Zn2InVAs4 [I-4] by PET-OMAD-S (machine-learned potential) (remark: without LO-TO splitting) => highest phonon wavenumber at q = 0 (without LO–TO splitting) 327 cm^-1
HfAgSn [P6̄2m] by PET-OMAD-S (machine-learned potential) (remark: without LO-TO splitting) => highest phonon wavenumber at q = 0 (without LO–TO splitting) 197 cm^-1
Cu₂InGaO₄ [P6̄m2], under uniaxial strain of +1.5% in the [0001] direction by DFT (PBE) (remark: without LO-TO splitting) => highest phonon wavenumber at q = 0 (without LO–TO splitting) 669 cm^-1
Sn₃Si₂GeO₁₂ [P2], external pressure of 10 GPa by DFT (PBE) (remark: without LO-TO splitting) => highest phonon wavenumber at q = 0 (without LO–TO splitting) 985 cm^-1
CSi3 [P3m1] by PET-OMAD-S (machine-learned potential) (remark: without LO-TO splitting) => highest phonon wavenumber at q = 0 (without LO–TO splitting) 698 cm^-1
B2 ZrRu [Pm3̄m], ε_biax = +1.2% in the (001) plane by DFT (PBE) (remark: without LO-TO splitting) => highest phonon wavenumber at q = 0 (without LO–TO splitting) 178 cm^-1
BaCaZr₂O₆ [Amm2] by rigid-ion Morse (force field) (remark: without LO-TO splitting) => highest phonon wavenumber at q = 0 (without LO–TO splitting) 911 cm^-1
AuAgZn₂ [Fm3̄m], ε_biax = +1.6% in the (001) plane by DFT (PBE) (remark: without LO-TO splitting) => highest phonon wavenumber at q = 0 (without LO–TO splitting) 177 cm^-1
BaSrZrSnO₆ [Pmmm] by rVV10+U (remark: without LO-TO splitting) => highest phonon wavenumber at q = 0 (without LO–TO splitting) 751 cm^-1
Pb₂GeSi₅ [Cm] by DFT (LDA) (remark: without LO-TO splitting) => highest phonon wavenumber at q = 0 (without LO–TO splitting) 443 cm^-1
Th₂Ag [I4/mcm], same cell size and shape as Th₂Cu by SevenNet-0 (machine-learned potential) (remark: without LO-TO splitting) => highest phonon wavenumber at q = 0 (without LO–TO splitting) 167 cm^-1
Cu₄As₂Se [P6̄m2] by MACE-MPA-0 (machine-learned potential) (remark: without LO-TO splitting) => highest phonon wavenumber at q = 0 (without LO–TO splitting) 290 cm^-1